Calculated properties

1. bixbyite indium sesquioxide (Ia$\bar{3}$, #206), point defect Vac$_{In}$, charge -2, spin 1/2, on the In site with 6 O at a mean 2.19 Å, about C1 symmetry, nucleus: In with 6 O at 2.13 to 2.23 Å, 4.71 Å from the atom with the most spin: r²SCAN on HSE06 geometries (remark: this charge is never the stable one; the isotropic part lacks core polarization) A$_{iso}$(¹¹⁵In) -26.3 MHz, b(¹¹⁵In) (A∥ = a + 2b) 1.03 MHz